DFT results

Crystal & Space group & experiment & Theory & Remark & Result \\
\hline
indium gallium aluminum sulfide In$_{2}$GaAlS$_{6}$ & P$\bar{6}$m2, #187 & - & MACE-MPA-0 (machine-learned potential) & - & G$_{Hill}$ 30.60 GPa; E$_{Hill}$ 81.64 GPa; elastic stiffness coefficient c$_{11}$ 119.6 GPa; elastic stiffness coefficient c$_{12}$ 80.50 GPa; elastic stiffness coefficient c$_{13}$ 47.05 GPa; elastic stiffness coefficient c$_{33}$ 149.8 GPa \\
Cd$_2$CaPSb & P3m1, #156 & - & PET-MAD-S 1.6 (machine-learned potential) & - & G$_{Hill}$ 26.86 GPa; E$_{Hill}$ 68.44 GPa; elastic stiffness coefficient c$_{11}$ 92.99 GPa; elastic stiffness coefficient c$_{12}$ 35.75 GPa; elastic stiffness coefficient c$_{13}$ 29.16 GPa; elastic stiffness coefficient c$_{33}$ 82.03 GPa \\
SbZn$_3$ & Pm$\bar{3}$m, #221 & - & PET-OMAD-S (machine-learned potential) & - & G$_{Hill}$ 3.21 GPa; E$_{Hill}$ 9.52 GPa; elastic stiffness coefficient c$_{11}$ 96.96 GPa; elastic stiffness coefficient c$_{12}$ 78.63 GPa; elastic stiffness coefficient c$_{44}$ 1.30 GPa; VRH Poisson's ratio 0.481 \\
rock-salt MgS & Fm$\bar{3}$m, #225 & - & PET-OMAD-S (machine-learned potential) & - & G$_{Hill}$ 54.11 GPa; E$_{Hill}$ 129.6 GPa; elastic stiffness coefficient c$_{11}$ 144.7 GPa; elastic stiffness coefficient c$_{12}$ 34.62 GPa; elastic stiffness coefficient c$_{44}$ 53.51 GPa; VRH Poisson's ratio 0.197 \\
CaSrZr2O6 & Cmmm & - & GGA-PBEsol & - & G$_{Hill}$ 93.95 GPa; E$_{Hill}$ 234.9 GPa; VRH Poisson's ratio 0.250; v$_L$ (polycrystal) 7.494 km/s; polycrystalline transverse sound velocity 4.326 km/s \\
PdPtMn$_2$ & Pmmm, #47 & - & PET-OMat-S (machine-learned potential) & doubtful: it relaxed to a cell whose proportions differ from the given one's by over 8% & G$_{Hill}$ 50.68 GPa; E$_{Hill}$ 133.4 GPa \\
wurtzite CuCl & P63mc & CuCl (F-43m): shear modulus = 8.9 GPa, Young's modulus = 24.8 GPa & GFN1-xTB (tight binding) & - & G$_{Hill}$ 12.32 GPa; E$_{Hill}$ 34.55 GPa; elastic stiffness coefficient c$_{11}$ 75.21 GPa; elastic stiffness coefficient c$_{12}$ 51.58 GPa; elastic stiffness coefficient c$_{13}$ 48.32 GPa \\
BeCd$_2$S$_2$Se & P3m1, #156 & - & GGA-PBE & - & G$_{Hill}$ 14.96 GPa; E$_{Hill}$ 41.19 GPa; elastic stiffness coefficient c$_{11}$ 66.52 GPa; elastic stiffness coefficient c$_{12}$ 46.93 GPa; elastic stiffness coefficient c$_{13}$ 40.62 GPa \\
Sc2GaAlO6 & R3 & - & MACE-MPA-0+D3(BJ) (machine-learned potential) & - & G$_{Hill}$ 90.80 GPa; E$_{Hill}$ 233.7 GPa; elastic stiffness coefficient c$_{11}$ 350.6 GPa; elastic stiffness coefficient c$_{12}$ 164.8 GPa; elastic stiffness coefficient c$_{13}$ 105.3 GPa; elastic stiffness coefficient c$_{33}$ 240.9 GPa \\
Zn$_2$MnLa & P4/mmm, #123 & - & SevenNet-l3i5 (machine-learned potential) & - & G$_{Hill}$ 25.67 GPa; E$_{Hill}$ 66.59 GPa; elastic stiffness coefficient c$_{11}$ 59.13 GPa; elastic stiffness coefficient c$_{12}$ 41.80 GPa; elastic stiffness coefficient c$_{13}$ 54.72 GPa; elastic stiffness coefficient c$_{33}$ 113.1 GPa \\
Al$_2$Au$_2$Th & P4/nmm, #129 & - & PET-OMat-S (machine-learned potential) & - & G$_{Hill}$ 48.98 GPa; E$_{Hill}$ 128.4 GPa; elastic stiffness coefficient c$_{11}$ 174.6 GPa; elastic stiffness coefficient c$_{12}$ 72.46 GPa; elastic stiffness coefficient c$_{13}$ 89.16 GPa; elastic stiffness coefficient c$_{33}$ 166.6 GPa \\
ordered Hf$_{0.5}$Zr$_{0.5}$C & P4/mmm, #123 & - & PET-MAD-S 1.6 (machine-learned potential) & - & G$_{Hill}$ 166.1 GPa; E$_{Hill}$ 393.6 GPa; elastic stiffness coefficient c$_{11}$ 418.8 GPa; elastic stiffness coefficient c$_{12}$ 125.8 GPa; elastic stiffness coefficient c$_{13}$ 80.66 GPa; elastic stiffness coefficient c$_{33}$ 462.3 GPa \\